Computed values

Formula, Space group, Functional, Energy separation ΔE to the next valence band [eV]
GaH2K, Pnma, r2SCAN meta-GGA, 0.00
Na4Cr2O8·3H2O, Fdd2, r2SCAN meta-GGA, 0.00
C12H11Br2NO4, P-1, r2SCAN+rVV10, 0.01
B2CaO6Sr2, C2/m, r2SCAN meta-GGA, 0.07